DFT results

r2SCAN predicts that Sc2Hf3N6 (C2/m) has a D_calc of 8.54 g/cm^3, an energy above the convex hull of competing phases of 55 meV/atom and a cohesive energy of 7.04 eV atom⁻¹.

r2SCAN+U predicts that a MoO5Ta(11-2) slab (C2/c) has an ionization potential (IP) of 7.0 eV.

r2SCAN predicts that an AlGeW(11-22) slab (P3212) has a vacuum work function of 4.6 eV.

DD-RSH-CAM, as a correction to r2SCAN+rVV10 gives a BeCs2I4(10-1) slab (P21/m) (remark: edges about 0.8 eV deeper on a face of like energy) a depth of the valence band maximum below the vacuum level from DD-RSH-CAM of 6.52 eV and an EA (DD-RSH-CAM) of 0.14 eV.